DFT results

At the r²SCAN ΔSCF on r²SCAN+rVV10 geometries level, a surface N atom (bonded to H and 2 Si; 0.3 Å below the adsorbate-free surface's top heavy atom) beside reacted HBr (split into Br (on Si) and H (on N)) on clean β-Si3N4(0001) surface (coverage 0.67 per nm²) (remark: its lab check passed, but had no case like this; the surface is metastable, as it has a lower form; other products may be lower) shows a core-level N 1s binding energy (from the vacuum level of the adsorbate-free surface, calibrated to one measured line) of 403.51 eV, a core-level N 1s binding-energy shift (relative to the substrate's own line) of 0.88 eV, an initial-state part of the N 1s shift (relative to the substrate's own line) of 0.36 eV and a final-state (screening) part of the N 1s shift (relative to the substrate's own line) of 0.52 eV. At the PBEsol ΔSCF on r²SCAN+rVV10 geometries level, an N atom (in C8H21HfN2; bonded to 2 C and Hf; one of 2 alike) of the adsorbed product of the step O-Hf(NEt2)3* → O-HfH(NEt2)2* + EtN=CHMe (earlier: Hf(NEt2)4 binds at O-H and loses NEt2 as HNEt2) on (101)-oriented α-cristobalite SiO2 with a single-silanol surface concentration of 4.9 × 10¹⁴ cm⁻² (coverage 0.61 per nm²) (remark: its lab check passed, but had no case like this; the product may have lower forms) shows a core-level N 1s binding energy (from the vacuum level of the adsorbate-free surface, calibrated to one measured line) of 402.85 eV.